DFT results

At the DFT-HSE06 level, the (10-10) facet of Ti2GaC MAX phase (P63/mmc) (5.3 Å film) (remark: doubtful: it includes the strain energy of another functional's geometry) shows a surface energy σ of 2.68 J m-2.
At the SCAN+rVV10 level, the (110) facet of Sr2CaBN3 (P4/mmm) (13.0 Å film) (remark: doubtful: it includes the strain energy of another functional's geometry) shows a surface energy σ of 0.67 J m-2.
According to DFT-PBEsol, the (001) facet of PdNi2Sn4 (C2/m) (10.1 Å film) has a surface energy σ of 1.12 J m-2.
At the SevenNet-l3i5 (machine-learned potential) level, the (0001) facet of Rh2NiAl4 (R-3m) (6.7 Å film) shows a surface energy σ of 1.31 J m-2.
At the EAM (force field) level, the (110) facet of ordered W0.1Mo0.9 (P4/mmm) (8.9 Å film) shows a surface energy σ of 2.20 J m-2.
At the DFT-r2SCAN level, the (110) surface of LaPdIn4 (Cmcm) (8.8 Å film) shows a surface energy σ of 0.95 J m-2.
At the r2SCAN+SOC level, the (10-10) surface of TiTa2Mo6 (P-31m) (13.3 Å film) (remark: doubtful: it includes the strain energy of another functional's geometry) shows a surface energy σ of 2.90 J m-2.
According to PBEsol+SOC, the (100) facet of CoGe (Pnma) (5.4 Å film) (remark: doubtful: it includes the strain energy of another functional's geometry) has a surface energy σ of 2.55 J m-2.
According to PET-MAD-S 1.6 (machine-learned potential), the (110) facet of Mg5Ni (P4/mmm) (6.6 Å film) has a surface energy σ of 0.95 J m-2.
According to r2SCAN+SOC, the (110) facet of Ta3NbC (C2/m) (9.4 Å film) (remark: doubtful: it includes the strain energy of another functional's geometry) has a surface energy σ of 3.28 J m-2.
At the DFT-HSE06 level, the (110) facet of BaSr2Ca3 (P4/mmm) (6.5 Å film) (remark: doubtful: it includes the strain energy of another functional's geometry) shows a surface energy σ of 0.35 J m-2.
According to PET-OMat-S (machine-learned potential), the (0001) surface of Ti6Ta2Mo (P-3) (5.6 Å film) has a surface energy σ of 2.03 J m-2.
At the GAM level, the (100) facet of Ag2Ga2SSe3 (C2) (10.9 Å film) (remark: doubtful: it includes the strain energy of another functional's geometry) shows a surface energy σ of 0.44 J m-2.
At the DFT-PBEsol level, the (010) facet of Lu2Si2O7 (P21/c) (5.3 Å film) shows a surface energy σ of 1.18 J m-2.
According to DFT-r2SCAN, the (100) facet of Cu2GeSTe2 (Imm2) (8.3 Å film) has a surface energy σ of 0.33 J m-2.
According to DFT (LDA), the (010) facet of YAlN2 (Pna21) (14.0 Å film) (remark: doubtful: it includes the strain energy of another functional's geometry) has a surface energy σ of 1.67 J m-2.